Task: estimate the r2SCAN on HSE06 geometries result for a vacancy of C next to interstitial H in 3C-SiC (space group F-43m) (3C polytype, charge 0, spin 1/2, about C2v symmetry, nucleus: C with 4 Si at 1.88 to 1.89 Å, 4.7 Å from the atom with the most spin, mean of 2 alike) (remark: in a test radical the isotropic part was over 25% off the all-electron value).
Answer: ¹³C Fermi contact term a 9.01 MHz and ¹³C anisotropic hyperfine parameter b (A∥ = a + 2b) 1.29 MHz